Compound & Case & Theory & Remark & ¹⁷O quadrupolar coupling constant C_Q [MHz] & Quadrupolar asymmetry \\
\hline
amorphous InGaZnO4 generated with a cooling rate of 270 K/ps & O atom (bonded to 1 Ga and 3 Zn; 2.72 Å from the defect) at an O vacancy holding one H (charge +1; as H on metal; the missing O was bonded to 2 In and 2 Zn; nearest metals Zn at 1.8 Å, Zn at 1.8 Å, In at 2.6 Å, In at 2.7 Å and Ga at 2.8 Å) & r²SCAN & such values missed their lab check; a learned potential made the glass; the sign means little, as η is near 1 & -2.84 & 0.93 \\